Calculated properties

crystal  system  method  remark  result
the reaction Mo((CH3)3CN)2(N(CH3)2)2* → Mo((CH3)3CN)(N(CH3)2)2* + (CH3)3CN* on Si-terminated Mo5Si3(110)  -  rev-vdW-DF2  -  r(Mo···N) of the scissile bond in the transition structure 2.95 Å; magnitude of the imaginary vibrational wavenumber at the saddle point, slab kept rigid 94 cm⁻¹; net charge on the adsorbate at the saddle point (Bader partitioning) -1.74 e; zero-point vibrational energy correction to the forward reaction barrier -0.07 eV
reaction Mo((CH3)3CN)2(N(CH3)2)2* → Mo((CH3)3CN)(N(CH3)2)2* + (CH3)3CN* on Mo(321) precovered with 3.0 N(CH3)2 per nm²  lateral cell area: 1.67 nm²  rev-vdW-DF2  the saddle has no imaginary mode on a rigid slab  r(Mo···N) of the scissile bond in the transition structure 2.57 Å; net charge on the adsorbate at the saddle point (Bader partitioning) -2.06 e; zero-point vibrational energy correction to the forward reaction barrier 0.08 eV